Calculated properties

a mean-field microkinetic model on rev-vdW-DF2 (worse than guessing on published processes) run on thermal atomic layer deposition of CoSi2 on the Co/Si-terminated (110) surface of CoSi2 by sequential exposure to Co(tmeda)Cl2 and SiH3N(CH3)2, doses: 10 Pa for 2 s then 100 Pa for 10 s, with 5 s purges, tmeda: tetramethylethylenediamine (remark: this model missed its lab check; growth from the precursor alone may be false; the model has no sink for the precursor's carbon, so any that stays limits growth; some by-products' volatility is assumed; self-limited growth, with solid C favoured) finished: net growth per cycle of cobalt at a deposition temperature of 200 °C = 5.2 atoms/nm², net growth per cycle of silicon at a deposition temperature of 200 °C = 10 atoms/nm²
a mean-field microkinetic model on optB88-vdW//rev-vdW-DF2 (worse than guessing on published processes) run on thermal ALD of Co on Co(0001) using CoCl2 and B2H6, doses: 10 Pa for 2 s then 100 Pa for 10 s, with 5 s purges (remark: this model missed its lab check; growth may be false or begin too cold, as the functionals may put it too far downhill; saturation is unsure, as dense layers rebuild the surface; unlimited, CVD-like growth from an endless supply of gas, with solid CoCl2 favoured; growth counts as unlimited only by its amount, and may be saturated) finished: net growth per cycle of cobalt at a deposition temperature of 100 °C = 36 atoms/nm², net growth per cycle of cobalt at a deposition temperature of 200 °C = 37 atoms/nm²